compound & case & method & remark & result \\
\hline
amorphous InGaZnO4 (cooled at 3 K/ps) & mean spectrum of 8 random O atoms, defect-free, quenched sample 5, 1 eV broadening, energy scale calibrated to ZnO's measured peak & r²SCAN with a full core hole & such values missed their lab check; a learned potential made the glass & rising-edge energy at 0.25 Mb in the O K-edge absorption spectrum 531.94 eV; centre of gravity of the oxygen K-edge X-ray absorption spectrum over 528–548 eV 538.58 eV; oxygen K-shell absorption peak energy E$_{p}$ (only peak) 534.6 eV \\
amorphous In-Ga oxide (In:Ga = 1:2) & O atom (of a hydroxyl; neighbours Ga at 1.92 Å (which has 4 O), In at 2.13 Å (6 O); H at 0.976 Å; 0.98 Å from the defect) at interstitial H (charge +1; as a hydroxyl; nearest metals Ga at 2.5 Å, In at 2.6 Å, Ga at 2.7 Å, Ga at 2.8 Å and In at 3.2 Å), 1 eV broadening, energy scale calibrated to ZnO's measured peak & r²SCAN with a full core hole & such values missed their lab check; a learned potential made the glass & rising-edge energy at 0.25 Mb in the O K-edge absorption spectrum 533.65 eV; centre of gravity of the oxygen K-edge X-ray absorption spectrum over 528–548 eV 539.51 eV; X-ray absorption peak energy E$_{p}$ (O K edge, 1st of 2 peaks) 538.1 eV; energy of the 2nd of 2 peaks in the O K-edge XANES 544.4 eV \\